{"formula": "cubic CsNaF3", "sg": "Pm-3m", "xc": "AM05", "remark": "doubtful", "DOS within ~0.4 eV of E_F [states/eV per atom]": 1.171}
{"formula": "trigonal SrCu2As2", "sg": "P-3m1", "case": "S dopant on an As site, 25% S", "xc": "r²SCAN", "DOS within ~0.4 eV of E_F [states/eV per atom]": 0.514}
{"formula": "trigonal ScRuB", "sg": "P31m", "case": "neutral Sc vacancy, 27-atom cell", "xc": "PBEsol", "DOS within ~0.4 eV of E_F [states/eV per atom]": 0.617}
{"formula": "trigonal ordered Sr0.25Ca0.75Mg2", "sg": "P3m1", "xc": "r²SCAN", "remark": "doubtful", "DOS within ~0.4 eV of E_F [states/eV per atom]": 0.672}
{"formula": "SrIr2", "sg": "Fd-3m", "xc": "PW91", "remark": "doubtful: the average over energy may be far from the value at the Fermi level itself, and can even change the other way", "DOS within ~0.4 eV of E_F [states/eV per atom]": 0.995}
{"formula": "CaCu5-type lanthanum pentanickel", "sg": "P6/mmm", "xc": "PBEsol", "DOS within ~0.4 eV of E_F [states/eV per atom]": 1.082, "electron spin polarization in an energy window around E_F [%]": -28.69, "maximum local spin moment [μB]": 0.347}
{"formula": "Mo3Re", "sg": "P4/mmm", "xc": "PBEsol", "DOS within ~0.4 eV of E_F [states/eV per atom]": 0.809, "polycrystalline shear modulus in the Voigt-Reuss-Hill approximation [GPa]": 132.7, "VRH-averaged elastic modulus E [GPa]": 348.2, "C11 [GPa]": 480.2, "C12 [GPa]": 230.1, "C13 [GPa]": 217.4}
{"formula": "hexagonal ScCd3", "sg": "P6_3/mmc", "xc": "optB88-vdW", "DOS within ~0.4 eV of E_F [states/eV per atom]": 0.620}
{"formula": "orthorhombic AuCuAl4", "sg": "Cmme", "case": "Cd dopant on an Al site (next to 11 Al and 4 Cu), 12.5% Cd", "xc": "r²SCAN", "DOS within ~0.4 eV of E_F [states/eV per atom]": 0.365}
{"formula": "trigonal BaCd2Sb2", "sg": "P-3m1", "xc": "PBEsol", "DOS within ~0.4 eV of E_F [states/eV per atom]": 0.052}
{"formula": "rhombohedral ordered Hf0.2Ti0.8N", "sg": "R-3m", "case": "C dopant on a N site (site 3 of 3), 20% C", "xc": "LAK", "DOS within ~0.4 eV of E_F [states/eV per atom]": 0.363}
{"formula": "cubic Nb4C3N", "sg": "Pm-3m", "xc": "rVV10", "DOS within ~0.4 eV of E_F [states/eV per atom]": 0.432}
{"formula": "tetragonal YIr2Si2", "sg": "I4/mmm", "case": "neutral Si-on-Ir antisite, 25-atom cell", "xc": "r²SCAN", "DOS within ~0.4 eV of E_F [states/eV per atom]": 0.323}
{"formula": "rhombohedral Ta4VC5", "sg": "R-3m", "case": "Mo dopant on a Ta site (site 2 of 2), 1 in 16", "xc": "r2SCAN+SOC", "remark": "doubtful: the cells may differ in a second way, such as a distortion that only some of them made, so their differences needn't come from the stated change", "DOS within ~0.4 eV of E_F [states/eV per atom]": 0.333}
{"formula": "orthorhombic nickel monophosphide (NiP)", "sg": "Pbca", "xc": "PBE", "DOS within ~0.4 eV of E_F [states/eV per atom]": 0.376}
{"formula": "Sr5Si3", "sg": "Fmmm", "xc": "PBE", "DOS within ~0.4 eV of E_F [states/eV per atom]": 0.484}
{"formula": "L12 TiRh3", "case": "neutral Rh-on-Ti antisite, 32-atom cell", "xc": "r²SCAN", "DOS within ~0.4 eV of E_F [states/eV per atom]": 0.830}
{"formula": "orthorhombic Lu2FeNi3B4C2", "sg": "C222", "xc": "PBE", "DOS within ~0.4 eV of E_F [states/eV per atom]": 0.257}
{"formula": "trigonal Pt2HgTe3", "sg": "P-3m1", "xc": "PBEsol", "DOS within ~0.4 eV of E_F [states/eV per atom]": 0.260}
{"formula": "rhombohedral TiNbCN", "sg": "R3m", "case": "Cl dopant on a C site, 25% Cl", "xc": "rev-vdW-DF2", "DOS within ~0.4 eV of E_F [states/eV per atom]": 0.429}
{"formula": "hexagonal ordered Mg0.625Hg0.375", "sg": "P6_3/mcm", "case": "neutral Mg vacancy (5-fold site), 32-atom cell", "xc": "SCAN", "DOS within ~0.4 eV of E_F [states/eV per atom]": 0.324}
{"formula": "hexagonal TaPbSe2", "sg": "P-6m2", "case": "W dopant on a Ta site, 11.1% W", "xc": "r²SCAN", "remark": "doubtful", "DOS within ~0.4 eV of E_F [states/eV per atom]": 0.306}
{"formula": "hexagonal CaCu5", "sg": "P6/mmm", "case": "Ta dopant on a Ca site, 25% Ta", "xc": "LDA", "DOS within ~0.4 eV of E_F [states/eV per atom]": 0.514}
{"formula": "rhombohedral HfNbCN", "sg": "R3m", "case": "Ta dopant on a Nb site, 1 in 7", "xc": "PBE", "DOS within ~0.4 eV of E_F [states/eV per atom]": 0.302}
{"formula": "hexagonal TiNbB4", "sg": "P6/mmm", "case": "neutral Ti vacancy, 24-atom cell", "xc": "PBEsol", "DOS within ~0.4 eV of E_F [states/eV per atom]": 0.169}
{"formula": "triclinic Rh2AgCu", "sg": "P1", "xc": "PBEsol", "DOS within ~0.4 eV of E_F [states/eV per atom]": 1.090}
{"formula": "monoclinic ordered Ge0.5SiSn0.5C", "sg": "Cm", "xc": "PBE", "DOS within ~0.4 eV of E_F [states/eV per atom]": 0.227}
{"formula": "L10 PdAu", "sg": "P4/mmm", "xc": "PBEsol", "remark": "doubtful", "DOS within ~0.4 eV of E_F [states/eV per atom]": 0.712}
{"formula": "C54 titanium disilicide", "sg": "Fddd", "case": "neutral Ti-on-Si antisite, 36-atom cell", "xc": "r²SCAN", "DOS within ~0.4 eV of E_F [states/eV per atom]": 0.400}
{"formula": "B4N3As", "sg": "Pmm2", "case": "Ge substituting for B (next to 4 N), 25% Ge", "xc": "GFN1-xTB (tight binding)", "DOS within ~0.4 eV of E_F [states/eV per atom]": 0.139}
{"formula": "cubic ordered AuAl1.25Ga0.75", "sg": "P-43m", "case": "neutral Ga-on-Au antisite, 24-atom cell", "xc": "PBE", "DOS within ~0.4 eV of E_F [states/eV per atom]": 0.299}
{"formula": "trigonal Ge3Si2C3", "sg": "P3m1", "xc": "PBE", "DOS within ~0.4 eV of E_F [states/eV per atom]": 0.190}